Calculated properties

Q: What does HSE06-D3(BJ)//r²SCAN+rVV10 give for the etch step *Al + *OH + HF(g) → *Al-F + H2O(g) (HF turning OH into H2O; once the site has reacted with 1 HF) on clean α-Al2O3(1-102) surface (1.22 nm² cell)?
A: The computed thin-slab bandgap (before the etch step, surface states included) is 5.72 eV, the position of the slab's highest filled level prior to reaction, with the vacuum level set to zero is -7.60 eV, the vacuum-aligned LUMO level of the starting slab is -1.88 eV, the computed energy gap Eg of the thin slab with its surface states at the transition state is 5.69 eV, the computed thin-slab E_gap incl. surface states after reaction and desorption of any volatile product is 5.13 eV and the vacuum-aligned highest occupied level of the product slab, free of gaseous products is -8.30 eV.

Task: estimate the optB88-vdW//rev-vdW-DF2 result for CH3 adsorbed on the mixed aluminum/rhodium-terminated (110) face of RhAl already covered with 4.0 chlorine atoms per square nanometer (1.01 nm² cell) (remark: the same calculation in rev-vdW-DF2 missed its lab check on clean surfaces).
Answer: adsorbate binding energy (negative = attractive) -1.67 eV and E_ads − E_ads(clean surface), positive if weaker 0.16 eV

Task: estimate the optB88-vdW//rev-vdW-DF2 result for CH3CH(CH3)OH* → CH3CH(CH2)OH* + H* on Ir(111) precovered with 2.9 PF3/nm² (1.03 nm² cell) (remark: the same calculation in rev-vdW-DF2 missed its lab check on clean surfaces' barriers; any barrier to entering the layer is left out).
Answer: apparent activation energy relative to the gas-phase reactant -0.25 eV

Q: What does collision-limit rate theory on PW6B95-D3(BJ)//ωB97X-D3(BJ) give for the gas-phase ligand exchange ScBr3 + Ga(CH3)3 → Sc(CH3)Br2 + Ga(CH3)2Br (remark: not checked against measurements; no saddle was found, and the real rate may be far lower)?
A: The decadic logarithm of an upper limit on the reaction rate constant in cm³ per molecule per second at 100 °C in the high-pressure limit is -16.2, the decadic logarithm of an upper limit on the reaction rate constant in cm³ per molecule per second at 200 °C in the high-pressure limit is -14.5, the decadic logarithm of an upper limit on the reaction rate constant in cm³ per molecule per second at 300 °C in the high-pressure limit is -13.3 and the decadic logarithm of an upper limit on the reaction rate constant in cm³ per molecule per second at 400 °C in the high-pressure limit is -12.5.

Task: estimate the r²SCAN result for a Ga atom (neighbours O at 1.90, 1.94, 1.96 and 1.97 Å; nearest metal In at 2.94 Å; 1.96 Å from the defect) at an O vacancy with one H 2.8 Å away (charge 0; as H on metal; the missing O was bonded to 1 In, 1 Ga and 2 Zn; the metals nearest to the vacant site are Ga at 2.0 Å, In at 2.0 Å, Zn at 2.2 Å, Zn at 2.5 Å and In at 3.6 Å) in non-crystalline In–Ga–Zn oxide with [In]:[Ga]:[Zn] = 3:2:1 (remark: not checked against measurements; a learned potential made the glass; it may ionize in a larger cell; this method's Ga and In couplings were 30 to 70% too small in two measured radicals; the isotropic part lacks core polarization; this form is never the stable one in HSE06).
Answer: isotropic hyperfine parameter for ⁶⁹Ga 781 MHz, principal ⁶⁹Ga hyperfine coupling constant of smallest magnitude 751 MHz, gallium-69 principal hyperfine parameter A of intermediate magnitude 752 MHz and largest-magnitude principal value of the ⁶⁹Ga hyperfine tensor 839 MHz

Task: estimate the HSE06 result for Va_Ti in tetragonal TiSrO3 [I4/mcm] (net spin 0 μB at charge 0 and 1 μB at charge -1, in a metastable form at charge 0) (remark: a lower electronic state was found; one charge is never the lowest (negative U); one charge would lose its carrier to a band; depends on the cell's size; may include a distortion of the host itself; such values missed their lab check).
Answer: relaxation energy in charge state 0, from the equilibrium geometry of charge state -1 0.89 eV, mean number of phonons emitted (Huang–Rhys factor) on relaxing in charge state 0 from the charge -1 geometry 36, effective phonon energy at charge 0, 0/-1 configuration coordinate 18 meV, relaxation energy in charge state -1, from the equilibrium geometry of charge state 0 1.27 eV, mean number of phonons emitted (Huang–Rhys factor) on relaxing in charge state -1 from the charge 0 geometry 42 and effective phonon energy at charge -1, 0/-1 configuration coordinate 25 meV

Q: What does ωB97M-V/C-PCM//B3LYP-D4 give for HF2⁻-induced splitting of Si(OH)F2-GeH3 (SiGe model cluster) at its Si–Ge bond under aqueous conditions (3 further explicit waters, etchant at 1 mol/L, associative path) (remark: this method missed its lab check; in ωB97M-V/SMD it lies below a neighboring minimum, so is no barrier from that side)?
A: The TS4 Gibbs energy ΔG referenced to the separate reactants at 25 °C (transfer of hydrogen) is 4.0 kJ/mol and the Gibbs energy change from the isolated reactants to the fifth transition state (H transfer) at 25 °C is -2.2 kJ/mol.

Task: estimate the r²SCAN on r²SCAN+rVV10 geometries result for a surface Al atom (bonded to 9 Al, and to O of the adsorbate; 0.2 Å above the adsorbate-free surface's top heavy atom) beside the adsorbed product of the step AlMe2(OiPr) → AlMe(OiPr)* + Me* on adsorbate-free Al(111) (coverage 0.91 per nm²) (remark: the product may have lower forms).
Answer: Bader charge on Al in the ground state 0.74 e and final-state partial charge on Al from Bader analysis, including the charge of the core hole -0.49 e

Task: estimate the r²SCAN result for F bound to the C vacancy in VC [Fm-3m] (remark: not checked against measurements; run without spin, though r2SCAN would give the crystal moments).
Answer: base-10 logarithm of the number of vacancies per host atom needed to bind half of the fluorine atoms at 100 °C -36.0, base-10 logarithm of the number of vacancies per host atom needed to bind half of the fluorine atoms at 400 °C -19.8 and base-10 logarithm of the number of vacancies per host atom needed to bind half of the fluorine atoms at 800 °C -12.2

Task: estimate the r²SCAN ΔSCF on r²SCAN+rVV10 geometries result for a surface Si atom (bonded to 3 N, and to O of the adsorbate; 0.2 Å below the adsorbate-free surface's top heavy atom) beside reacted O2 (turned into HO2 (with H from the slab, on Si)) on β-Si3N4(0001) with 6.0 Si-H and 6.0 NH per nm² (coverage 0.67 per nm²) (remark: its lab check passed, but had no case like this; other products may be lower).
Answer: Si 2p3/2 binding energy (referenced to the vacuum level of the adsorbate-free surface, calibrated to one measured line) 105.90 eV, Si 2p3/2 binding energy shift relative to the substrate peak 0.27 eV, initial-state contribution to the substrate-referenced silicon 2p3/2 binding-energy shift 0.00 eV and final-state (screening) contribution to the Si 2p3/2 binding energy shift from the substrate line 0.27 eV

Task: estimate the HSE06 result for O interstitial near the amorphous HfO2/amorphous InGa3Zn2O8 interface (0.1 Å into the amorphous HfO2 from interface 2, bonded to 1 Hf + 2 O at charge +2, bonded to 2 Hf + 1 In at charge -2) (remark: one site in one model).
Answer: net spin moment, q = 0 0.00 Bohr magnetons, distance from the O atom to its nearest bonded neighbour, O, charge state 0 1.458 Å and IAO charge on the oxygen atom (q = 0) -0.45 e

Q: What does r²SCAN+rVV10 give for the reaction Si-O + HCl → Si-Cl + H-O of one molecule with one Si-O bond in amorphous SiOCN with 11 at.% H (Si40O40N18C10H14 model) (at one 1.62 Å bond picked for a low transition state, with the attacked Si bonded to 3 O and 1 N, and the leaving O to 2 Si at an angle of 111° to the bond, with the molecule beside it, before it reacts) (remark: the glass is a bond-switching model)?
A: The Bader effective charge of the Si being attacked is 3.22 e, the Bader charge q(O) of the leaving atom is -1.63 e, the partial charge (Bader) on the molecule's Cl is -0.53 e and the q_Bader(transferred H) is 0.48 e.

Task: estimate the RPBE//r²SCAN+rVV10 result for the reaction Ta(NMe2)5 → Ta(NMe2)4* + NMe2* (dissociative adsorption) on adsorbate-free W(110) (1.13 nm² cell) (remark: not checked against measurements).
Answer: E_rxn at the most stable site found (product vs. separated reactants) -0.38 eV

Task: estimate the RPBE//r²SCAN+rVV10 result for the reaction Al(py)2* + 3 F* → Al vacancy + AlF3(py)2(g) (py = pyridine) at a top Al atom (originally bonded to 5 F) on AlF3 in the amorphous phase (1.39 nm² cell) (remark: not checked against measurements; a state may be metastable; one site of one small amorphous model).
Answer: etch product desorption energy 1.65 eV

Q: What does r²SCAN on HSE06 geometries give for the P_Si-Ti_Si complex in 4H-SiC [P63mc] (4H polytype, charge 0, spin 1/2, on the quasi-cubic site of Si and the quasi-cubic site of Si, about C1 symmetry, nucleus: Si with 4 C at 1.87 to 1.90 Å, 3.03 Å from the atom with the most spin) (remark: the isotropic part lacks core polarization)?
A: The ²⁹Si isotropic hf coupling (Axx + Ayy + Azz)/3 is -26.6 MHz and the ²⁹Si dipolar hyperfine coupling T (A∥ = a_iso + 2T) is -0.81 MHz.

Q: What does r²SCAN+rVV10 give for the reaction Co(CO)3(NO) → Co(CO)2(NO)* + CO (neutral ligand's displacement) on α-cristobalite SiO2(101) with 4.9 single Si-OH groups per nm² (1.63 nm² cell) (remark: not checked against measurements)?
A: The adsorption energy prior to reaction, negative for binding is -0.51 eV, the reaction energy from separated reactants to separated products is 0.86 eV, the pre-desorption reaction energy, from separated reactants to adsorbed products is 0.67 eV and the energy required to desorb the gaseous product is 0.19 eV.